| compound | system | method | remark | segregation energy from a substitutional site in bulk NiSi (negative if bound) [eV] |
|---|---|---|---|---|
| MnP-type NiSi with Ti substituted on Ni sites at the (110) twin boundary | most open Ni substitutional site, solute coverage 1/0.68 nm⁻² | r2SCAN meta-GGA | not checked against measurements | -0.51 |